Calculated properties

compound	system	theory	remark	total electron-impact ionization cross section at 500 eV [Å²]	total electron-impact ionization cross section at 1000 eV [Å²]
gaseous BiF5	name: bismuth pentafluoride	binary-encounter-Bethe (BEB) theory on Hartree-Fock orbitals with an ωB97M-V threshold	not checked against measurements	4.71	3.02